Within r2SCAN+rVV10, BiCu4O4 (space group P1) is found to have a formation energy of -0.76 eV atom⁻¹.
Within r²SCAN, barium molybdenum sulfide (Ba3MoS6) (space group P2_1/c, No. 14) is found to have a formation energy of -1.69 eV atom⁻¹.
Within r²SCAN, the Mg-Pd-Pt compound MgPd8Pt71 (space group P4/m, No. 83) is found to have a formation energy of -0.05 eV atom⁻¹.
cobalt palladium telluride (CoPd2Te2) (space group P321, No. 150) was studied in r²SCAN, where its formation energy equals -0.19 eV atom⁻¹.
Y2Se3 (space group Immm) (no spin) was studied in r2SCAN+rVV10, where its formation energy equals -2.18 eV atom⁻¹.
Within r2SCAN+U, magnesium molybdenum oxide (MgMoO4) (space group P-42_1m, No. 113) (nonmagnetic calculation) is found to have a formation energy of -2.33 eV atom⁻¹. Experiment gives MgMoO4 (monoclinic, C2/m) a formation enthalpy of -1400.4 kJ/mol (298 K).
Within r2SCAN+rVV10, zirconium tantalum vanadium selenide (ZrTaV2Se6) (space group P2_1/m, No. 11) is found to have a formation energy of -1.14 eV atom⁻¹.
AlSi2Bi (space group I4/mmm, No. 139) was studied in r2SCAN+rVV10, where its formation energy equals 0.38 eV atom⁻¹.
titanium vanadium manganese carbide (Ti3VMn2C) (space group Fd-3m, No. 227) was studied in r²SCAN, where its formation energy equals -0.41 eV atom⁻¹.
Within r2SCAN+U, iron oxide (FeO) (space group I-4m2, No. 119) is found to have a formation energy of -1.37 eV atom⁻¹. Experimentally, FeO (wustite, Fm-3m) has a formation enthalpy of -63.7 kcal/mol (298 K).
Within r²SCAN, the Y-Co-Ni compound Y2CoNi9 (space group Cmmm, No. 65) is found to have a formation energy of -0.27 eV atom⁻¹.
BaFe2TiO6 (space group R3m) was studied in r2SCAN+U, where its formation energy equals -2.52 eV atom⁻¹.
Within r2SCAN+rVV10, AlSCl7 (space group Pc, No. 7) is found to have a formation energy of -1.05 eV atom⁻¹.
Within r²SCAN, FeCoCu2Be3 (space group I4mm) is found to have a formation energy of -0.13 eV atom⁻¹.
the Fe-Rh-Ga compound FeRhGa2 (space group Fm-3m, No. 225) was studied in GGA-PBEsol, where its formation energy equals -0.39 eV atom⁻¹.
cesium protactinium selenide (CsPaSe3) (space group P6_3/mmc, No. 194) was studied in HSEsol, where its formation energy equals -1.58 eV atom⁻¹.
barium cobalt nitride (BaCo4N2) (space group P-1, No. 2) was studied in r²SCAN, where its formation energy equals -0.07 eV atom⁻¹.
Within r2SCAN+rVV10, VZrSbO7 (space group P2/c, No. 13) is found to have a formation energy of -2.55 eV atom⁻¹.
Within r²SCAN, yttrium chromium nitride (Y3CrN5) (space group Pnma, No. 62) (nonmagnetic calculation) is found to have a formation energy of -1.40 eV atom⁻¹.
Within r2SCAN+rVV10, NbAsS5 (space group C2/m, No. 12) is found to have a formation energy of -0.48 eV atom⁻¹.
Within r²SCAN, ZnBaSbTe4 (space group Cmce, No. 64) is found to have a formation energy of -0.76 eV atom⁻¹.
magnesium scandium sulfide (MgSc2S4) (space group C2/m, No. 12) was studied in r²SCAN, where its formation energy equals -1.97 eV atom⁻¹.
cobalt germanide (Co9Ge) (space group R32, No. 155) was studied in r²SCAN, where its formation energy equals 0.08 eV atom⁻¹.
Within HSE06+D3, ordered InTe0.5S2.5 (space group P-1, No. 2) is found to have a formation energy of -0.41 eV atom⁻¹.